First-principles data

* AsS (021) surface (Pbcn, orthorhombic): r2SCAN+rVV10 (remark: may be polar) surface energy 0.36 J/m²
* Ni6IrCu (30-31) surface (P-6m2, hexagonal): r²SCAN surface energy 2.25 J/m²
* CuZn2AlSe4 (102) surface (I-42m, tetragonal): r2SCAN+rVV10 surface energy 0.62 J/m²
* Ga3BAs4 (211) surface (I-42m, tetragonal): r²SCAN surface energy 0.95 J/m²
* NbNi (10-14) surface (R-3m, rhombohedral): r²SCAN surface energy 2.61 J/m²
* Zr5Ta4C5N4 (001) surface (I4/mmm, tetragonal): r²SCAN surface energy 1.72 J/m²
* ScNi2Al (111) surface (Fm-3m, cubic), without spin polarization: r²SCAN surface energy 1.86 J/m²
* Sr16Bi8AuSc7O48 (1-10) surface (P-1, triclinic): r²SCAN (remark: may be polar) surface energy 1.14 J/m²
* Ni4GaGeSi2 (101) surface (Pm, monoclinic), without spin polarization: r2SCAN+rVV10 surface energy 2.08 J/m²
* Sc2ZrN2 (R-3m), (01-15) surface: r2SCAN+rVV10 surface energy 1.67 J/m²
* LaTaC2 (02-21) surface (R-3m, rhombohedral): r2SCAN+rVV10 surface energy 1.41 J/m²
* Ca2Zr3Ta4C8 (0001) surface (P-3m1, trigonal): r²SCAN surface energy 0.67 J/m²
* NiNb2O6 (Pbcn), (010) surface: r2SCAN+U surface energy 1.09 J/m²
* Y5Ni10Al2 (201) surface (Cm, monoclinic), without spin polarization: r²SCAN surface energy 1.56 J/m²
* W18C19 (11-20) surface (P-6, hexagonal): r²SCAN surface energy 3.34 J/m²
* Ba5SiB2N6 (112) surface (Imm2, orthorhombic): r2SCAN+rVV10 (remark: perhaps lowered by a distortion) surface energy 0.83 J/m²
* BaSnSeS (P21/c), (110) surface: r2SCAN+rVV10 surface energy 0.46 J/m²
* Ba4Sr4Ca4H5F19 (P3m1), (02-21) surface: r²SCAN (remark: may be polar) surface energy 0.46 J/m²
* Y4C5 (100) surface (Pbam, orthorhombic): r2SCAN+rVV10 surface energy 1.58 J/m²
* AlTaN2 (01-11) surface (P3m1, trigonal): r²SCAN surface energy 2.07 J/m²
* TiTaW2 (210) surface (Fm-3m, cubic): r²SCAN surface energy 2.97 J/m²
* Zn8Hf12N9 (0001) surface (P-3, trigonal): r²SCAN surface energy 0.72 J/m²
* Ba4Sr5B6N12 (110) surface (P-43m, cubic): r²SCAN surface energy 1.88 J/m²
* Ba6Lu2Al4O15 (P2/c), (100) surface: r²SCAN (remark: perhaps lowered by a distortion) surface energy 1.04 J/m²
* TiRu2Zn2 (001) surface (I4/mmm, tetragonal): r²SCAN surface energy 1.05 J/m²
* LaBeB3O7 (100) surface (Pc, monoclinic): r²SCAN surface energy 1.38 J/m²
* Cr3Nb9S16 (10-10) surface (P-6, hexagonal): r²SCAN surface energy 0.58 J/m²
* CsScTe4 (P4/nbm), (111) surface: r2SCAN+rVV10 surface energy 0.45 J/m²
* Co19Si8B4 (021) surface (C2, monoclinic): r²SCAN surface energy 2.38 J/m²
* Ba3SnO5 (110) surface (P4/mmm, tetragonal): r2SCAN+rVV10 surface energy 0.95 J/m²
* ZrSnO4 (010) surface (P2/c, monoclinic): GGA-PBEsol surface energy 1.32 J/m²
* C15b Laves phase CaMgNi4 (210) surface: r²SCAN surface energy 1.58 J/m²